Simulation summary

A15 Mo3Sn (Pm-3n, cubic), Hf_Mo, 1 in every 24 substituted by r2SCAN -> substitution energy E_sub -0.72 eV
Ga2PAs (P1), Ge substituting for Ga (site 3 of 4), under +2% of biaxial strain in the (010) plane ({110} on the underlying cubic axes), 1 in 16 by r2SCAN (remark: doubtful) -> substitution energy E_sub 1.81 eV
Sc8As4S3 (C2/m), Ti substituting for Sc (next to 2 As and 3 S), 1 in 16 by MS-PBEl (remark: doubtful: it includes the strain energy of another functional's geometry) -> substitution energy E_sub 1.41 eV
perovskite KNiF3, Tl_K, 1 in every 6 substituted by LDA (remark: doubtful: it includes the strain energy of another functional's geometry) -> substitution energy E_sub 2.78 eV
Y2CdGe2 (P4/mbm, tetragonal), Au_Cd, 1 in every 6 substituted by PBEsol -> substitution energy E_sub -0.32 eV
Mg2AgAlTe4 (I-42m, tetragonal), Zn_Al, 1 in every 5 substituted by PET-OMat-S (machine-learned potential) -> substitution energy E_sub 0.37 eV
CaMg5Ga2 (Immm), Si substituting for Ga, 1 in 6 by HSE06 -> substitution energy E_sub 0.10 eV
ordered Sn0.5Ge0.5 (R-3m, rhombohedral), Al_Sn (next to 4 Ge), 1 in every 16 substituted by AM05 (remark: doubtful: it includes the strain energy of another functional's geometry) -> substitution energy E_sub 0.05 eV
Co2NiCuAl4 (Amm2, orthorhombic), In_Al (site 1 of 2), 1 in every 16 substituted by optB88-vdW (remark: doubtful: it includes the strain energy of another functional's geometry) -> substitution energy E_sub 1.73 eV
Ba2Ca2PBiO (I4mm, tetragonal), Rb_Ba (6-fold site), 1 in every 10 substituted by PET-OMAD-S (machine-learned potential) -> substitution energy E_sub 1.58 eV
K2BaThS4 (P2/m, monoclinic), Sb_S (next to 2 Ba, 3 K and 1 Th), 1 in every 16 substituted by r2SCAN -> substitution energy E_sub 3.76 eV
Pt3SSe3Te2 (Cm, monoclinic), Bi_Te (site 2 of 2), 1 in every 12 substituted by SevenNet-0 (machine-learned potential) (remark: doubtful: it includes the strain energy of another functional's geometry) -> substitution energy E_sub 0.18 eV
LuAlB2O6 (R-3), N substituting for O, 1 in 24 by r2SCAN+D3(BJ) -> substitution energy E_sub 5.12 eV
Nb4O5 (P42/nmc, tetragonal), Sn_Nb, 1 in every 16 substituted by mBEEF (remark: doubtful: it includes the strain energy of another functional's geometry) -> substitution energy E_sub 2.97 eV
MgCd2SeTe2 (P1, triclinic), S_Se (next to 2 Cd and 2 Mg), 1 in every 6 substituted by r2SCAN -> substitution energy E_sub -0.13 eV
MgIrPtZn (F-43m, cubic), Ag_Pt, 1 in every 8 substituted by PBEsol -> substitution energy E_sub 1.00 eV
CoPt2Ni (Cm, monoclinic), Cu_Ni (site 3 of 3), 1 in every 12 substituted by PBEsol (remark: doubtful: it relaxed to a cell whose proportions differ from the given one's by over 8%) -> substitution energy E_sub -0.05 eV
RbBrCl2 (P63/mmc), Te substituting for Br, 1 in 8 by MACE-MPA-0 (machine-learned potential) -> substitution energy E_sub 0.37 eV
Zn6SSe5 (Pmm2, orthorhombic), Te_Se (site 2 of 3), 1 in every 10 substituted by LDA (remark: doubtful: it includes the strain energy of another functional's geometry) -> substitution energy E_sub 0.70 eV
ordered Mg2.5Zn0.5In (C2/m, monoclinic), Cd_In, 1 in every 8 substituted by r2SCAN+SOC (remark: doubtful: it includes the strain energy of another functional's geometry) -> substitution energy E_sub 0.06 eV
Al7P5As2 (Cm, monoclinic), In_Al (site 6 of 7), 1 in every 21 substituted by MACE-MPA-0 (machine-learned potential) -> substitution energy E_sub 0.91 eV
beta-Si3N4 (P63/m, hexagonal), Ir_Si, 1 in every 18 substituted by MACE-MPA-0 (machine-learned potential) -> substitution energy E_sub 7.90 eV
Mn4Ir7Ge6 (Im-3m), Ag substituting for Ir (6-fold site), 1 in 14 by HSE06 (remark: not the ground state; doubtful: it includes the strain energy of another functional's geometry) -> substitution energy E_sub 2.66 eV
Sr4N2HBr (R-3m), O substituting for N, 1 in 8 by r2SCAN+D4 (remark: doubtful: it includes the strain energy of another functional's geometry) -> substitution energy E_sub -2.82 eV
ordered Zr0.5Ti0.5PdCuAl (P-4m2, tetragonal), Sc_Ti, 1 in every 4 substituted by r2SCAN+SOC (remark: doubtful: it includes the strain energy of another functional's geometry) -> substitution energy E_sub -0.49 eV
Cd4HgZn2S7 (Cm, monoclinic), P_S (site 3 of 7), 1 in every 21 substituted by r2SCAN+D3(BJ) -> substitution energy E_sub 2.69 eV
BaMnGa3 (P4/mmm, tetragonal), Ge_Ga, 1 in every 18 substituted by r2SCAN (remark: doubtful) -> substitution energy E_sub -0.12 eV
InS (Pnnm), Fe substituting for S, 1 in 16 by PBEsol (remark: doubtful: it relaxed to a cell whose proportions differ from the given one's by over 8%) -> substitution energy E_sub 3.78 eV
Hf5Zr2N2 (C2/m, monoclinic), O_N, 1 in every 8 substituted by MACE-MPA-0 (machine-learned potential) -> substitution energy E_sub -1.74 eV
AgS2 (Cc, monoclinic), As_S (site 4 of 4), 1 in every 24 substituted by HSE06 (remark: doubtful: it includes the strain energy of another functional's geometry) -> substitution energy E_sub 1.38 eV
LuAlO3 (Imma, orthorhombic), Ge_Al, 1 in every 8 substituted by LDA (remark: doubtful: it includes the strain energy of another functional's geometry) -> substitution energy E_sub 6.87 eV
corundum-type Ti2O3, Mg_Ti, 1 in every 16 substituted by HSE06 -> substitution energy E_sub 0.15 eV